Calculated properties

Task: estimate the r2SCAN result for Ca₃La₃CdPb (R3̄m).
Answer: DOS near EF (about ±0.4 eV) 0.928 states/eV per atom, Hill shear modulus 18.90 GPa, Hill Young's modulus EH 47.10 GPa, C11 56.27 GPa, C12 17.63 GPa and C13 17.15 GPa

Task: estimate the PBEsol result for the point defect Bi_{Si} (14-fold site) in ordered Hf₀.₅Ti₀.₅Si₂ (F222) (1 in every 24 substituted).
Answer: unit-cell edge length a 4.929 Å, b-axis length 8.445 Å, c lattice constant 8.755 Å, ⟨dNN⟩ (dopant site, 14-fold coordination) 2.976 Å and ΔV/V (per-atom volumes) 2.504 %

Task: estimate the PBEsol result for the point defect Hg_{In} in InTiF₄ (P4̄3m) (1 in every 4 substituted).
Answer: calculated maximum bandgap in the neighbourhood of the Fermi energy 2.851 eV and calculated electronic gap between occupied and empty levels 0.000 eV

Q: What does HSE06@PBE give for the (100) surface plane of orthorhombic ZnSiN₂ (film 13.1 angstroms in thickness)?
A: The calculated minimum direct energy gap is 3.541 eV.

Q: What does PBEsol give for a sheet of As2Te3?
A: The ΔEf is 0.13 eV atom⁻¹.

Q: What does HSE06 give for a two-dimensional (2D) nanosheet of Pt₃Se₄S₂?
A: The calculated Eg is 2.14 eV.

Task: estimate the PBEsol result for the point defect Bi_{Ge} in ordered Ge₀.₅Si₀.₅O₂ (Cmmm) (1 in every 4 substituted).
Answer: substitution energy E_sub 5.28 eV

Q: What does PBE give for the (001) surface of Pt2Ni3 (C2/m) (8.4 Å film)?
A: The surface formation energy is 2.09 J/m^2.

Task: estimate the PBE result for the (010) surface plane of Ta₂O₅ (Cmmm) (film 13.1 angstroms in thickness).
Answer: E_vac − E_VBM 5.60 eV

Task: estimate the PBEsol result for the point defect Laᵢ⁰ in LaAsTe (Pnma) (supercell size: 24 atoms).
Answer: maximum host-atom displacement 1.883 Å

Task: estimate the LDA result for Cu substituting for Ni in Ni (Fm-3m) (1 in 27).
Answer: substitution energy E_sub 0.18 eV

Q: What does GFN1-xTB (tight binding) give for Sn₂CSi₉ (P3)?
A: The atomic volume is 20.7 Å³ per atom.

Task: estimate the HSE06@PBE result for the (0001) surface plane of ilmenite-type MgSnO₃ (film 18.8 angstroms in thickness).
Answer: E_vac − E_VBM 7.46 eV

Q: What does r2SCAN+D4 give for ordered Ca₀.₇₅Sr₀.₂₅ (Pm3̄m) (remark: doubtful)?
A: The average Fermi velocity is 3.502 10⁵ m/s.

Task: estimate the optB88-vdW result for the point defect Fᵢ⁰ in SnSSe (P3m1) (24-site supercell, all Δμ = 0 relative to the elemental phases) (remark: doubtful: it includes the strain energy of another functional's geometry).
Answer: formation energy E_f -1.61 eV

Q: What does PBE give for ordered CoSi₀.₇₅Ge₀.₂₅ (R3)?
A: The Γ-point frequency of the computational cell's topmost phonon branch is 407.6 1/cm and the mixing enthalpy with respect to P213 CoSi and P213 CoGe is 19.60 meV atom⁻¹.